When the C-H pair (C<sub>Si</sub>–H<sub>i</sub>) in Si-I (most stable geometry for each charge state) is calculated with HSE06, the (+/0) donor level above the valence band is 0.23 eV, the pressure coefficient of the (+1/0) charge transition level with respect to the valence band edge is -2 meV/GPa and the linear pressure coefficient of E<sub>CBM</sub> − ε(+1/0) is -16 meV/GPa. When B–O bond cleavage in adsorbed BO on Ir(211), leaving B* and O* is calculated with optB88-vdW//rev-vdW-DF2 (remark: not checked against measurements), the reaction energy E<sub>rxn</sub>, non-interacting separate adsorbates is 0.31 eV.